First-principles data

tetragonal PuF5 (plutonium pentafluoride) [#87], temperature: 300 K
functional: r2SCAN+rVV10
50% thermal conductivity accumulation frequency: 42 cm^-1
90% thermal conductivity accumulation frequency: 213 cm^-1

triclinic La2Si2O7 (lanthanum disilicate) [#1], temperature: 300 K
functional: r2SCAN meta-GGA
κ_lat: 2.1 W m-1 K-1
κ_L (isotopically pure): 2.1 W m-1 K-1
phonon thermal conductivity κ_ph in grains of size 100 nm: 1.6 W m-1 K-1
thermal diffusivity due to phonons: 0.96 mm²/s
isochoric heat capacity per unit volume: 2.18 MJ/(m³ K)
heat-capacity-weighted anharmonic phonon linewidth as a percentage of frequency: 2.0